Simulation summary

A Zn atom (with a share of the trapped electrons; neighbours O at 2.01, 2.07 and 2.07 Å; nearest metal Ga at 2.40 Å; 1.41 Å from the defect) at an O vacancy holding one H (charge -1; as H on metal; the missing O was bonded to 2 In and 1 Zn; nearest metals Zn at 1.4 Å, Ga at 1.5 Å, In at 2.4 Å, Zn at 2.9 Å and Zn at 3.5 Å) in InGaZnO₄ quenched into the amorphous state at 3 K ps⁻¹ was studied in r²SCAN (remark: not checked against measurements; a learned potential made the glass; metals trap two of the electrons, and in HSE06 such forms are almost never as stable as charge +1; without the cell's charged background, about 0.2 eV higher per unit of positive charge; with the core hole its sign may differ), where its initial-state chemical shift of the Zn 1s binding energy from its mean in the defect-free film equals 0.53 eV and its initial-state zinc 1s core-electron binding energy minus that of the same atom without the defect equals 0.44 eV.